Formula	Space group	Functional	Lowest optical phonon at the zone centre (negative if imaginary) [cm⁻¹]
anti-CdI2-type dititanium oxide	P-3m1, no. 164	PET-MAD-S 1.6 (machine-learned potential)	163.5